La₃SbSe₂ in #139, element: F | r2SCAN+rVV10 | size of the change of volume for each F atom added 5.7 Å³
La₂Bi in #139, element: F | r2SCAN meta-GGA | size of the change of volume for each F atom added 5.3 Å³
Pm₂Ac₃AsS₃ in #156, element: F | r2SCAN+rVV10 | size of the change of volume for each F atom added 1.8 Å³